{"formula": "otherwise H-covered Si(001)-2×1", "case": "band of the antisymmetric deformation of GeH3 bonded to Si (mixed with the antisymmetric deformation of GeH3 bonded to Sn; 2 modes per cell) at the reacting site after the step Ge2H6(g) → GeH3* + GeH3* (at the two atoms of one dimer (bare Si and bare Sn)), 2.4 nm² cell", "xc": "r2SCAN+rVV10", "remark": "the product may have lower forms", "harmonic wavenumber (intensity-weighted mean) [cm-1]": 876, "harmonic wavenumber with D in place of H [cm-1]": 622}
{"formula": "β-Si3N4(0001) surface terminated with 6.0 NH2 and 6.0 NH per nm²", "case": "band of the scissor of NH2 bonded to Si (the higher in wavenumber of 2 such; one mode per cell) at the reacting site after the step N-H* + N-Hf(NH2)3* → (N)2Hf(NH2)2* + NH3 (earlier: HfCl4 binds at N-H and loses Cl as HCl, then NH3 replaces the grafted group's Cl with NH2, releasing HCl (three times)), supercell cross-section 1.5 nm²", "xc": "DFT-PBEsol", "remark": "such values missed their lab check in r2SCAN+rVV10; the product may have lower forms", "harmonic wavenumber [cm-1]": 1552}
{"formula": "hydroxylated (101) face of α-cristobalite SiO2 with 4.9 OH nm⁻² present as single silanols", "case": "band of the rock of CH3 bonded to Si (the highest in wavenumber of 3 such; 3 modes per cell) at the reacting site before the step O-SiMe3* + AlMe2(OiPr) → O-AlMe(OiPr)* + SiMe4 (earlier: SiMe3(NMe2) binds at O-H and loses NMe2 as HNMe2), supercell cross-section 1.6 nm²", "xc": "rev-vdW-DF2", "remark": "such values missed their lab check in r2SCAN+rVV10", "harmonic wavenumber (intensity-weighted mean) [cm-1]": 840}
{"formula": "zinc-blende CdTe", "sg": "F-43m", "case": "P on Te's site next to P on Te's site, charge +2, C1 symmetry, local vibrational mode: the 2nd highest of 7 found about its light atoms, mainly a stretch of Cd-P", "xc": "RPBE at r2SCAN's lattice", "harmonic wavenumber (64-site cell, one k-point) [cm-1]": 323}
{"formula": "clean (111) surface of rhodium", "case": "band of the O-C stretch of CH3 bonded to O (one mode per cell) at the reacting site before the step OMe* → O* + CH3* (earlier: OMe is adsorbed alone), supercell cross-section 1.0 nm²", "xc": "r2SCAN+rVV10", "remark": "such values missed their lab check in r2SCAN+rVV10", "harmonic wavenumber [cm-1]": 1010, "harmonic wavenumber with D in place of H [cm-1]": 994}
{"formula": "clean (110) surface of molybdenum", "case": "band of the rock of CH2 bonded to C and three Mo (one mode per cell) at the reacting site before the step Et* + H* → C2H6 (earlier: C2H6 dissociates at a bond to H), supercell cross-section 1.1 nm²", "xc": "r2SCAN+rVV10", "remark": "such values missed their lab check in r2SCAN+rVV10", "harmonic wavenumber [cm-1]": 648, "harmonic wavenumber with D in place of H [cm-1]": 484}
{"formula": "OH-terminated α-Al2O3(0001) with 15.3 bridging OH nm⁻²", "case": "band of the O-H stretch of weakly hydrogen-bonded OH bonded to two Al (the higher in wavenumber of 2 such; one mode per cell) at the reacting site before the step O-SiMe3* + ZnEt2 → O-ZnEt* + SiMe3Et (earlier: SiMe3(NMe2) binds at O-H and loses NMe2 as HNMe2), supercell cross-section 1.4 nm²", "xc": "DFT-PBEsol", "remark": "such values missed their lab check in r2SCAN+rVV10", "harmonic wavenumber [cm-1]": 3744}
{"formula": "wurtzite gallium nitride", "sg": "P6_3mc, No. 186", "case": "substitutional B on the Ga site complexed with a N interstitial (B_{Ga}–N_{i}), charge +3, Cs symmetry, local vibrational mode: the highest of 13, shared by the defect's N and B", "xc": "DFT-r2SCAN", "harmonic wavenumber [cm-1]": 1317, "harmonic wavenumber (¹⁵N in place of ¹⁴N at the defect's N) [cm-1]": 1290, "harmonic wavenumber (¹⁰B in place of ¹¹B at the defect's B) [cm-1]": 1333}
{"formula": "hydroxylated monoclinic HfO2(-111), with 2.3 terminal OH and 2.3 bridging OH per nm²", "case": "band of the Hf-Cl stretch of Cl bonded to Hf (mixed with the skeletal bend at Hf bonded to two Cl and three O; 2 modes per cell) at the reacting site before the step (O)2HfCl2* + H2O → (O)2HfCl(OH)* + HCl (earlier: HfCl4 binds at O-H and loses Cl as HCl, then the grafted group loses Cl as HCl to another O-H), 1.3 nm² cell", "xc": "DFT-PBEsol", "remark": "such values missed their lab check in r2SCAN+rVV10; less sure, as it couples to atoms that were held", "harmonic wavenumber (intensity-weighted mean) [cm-1]": 376}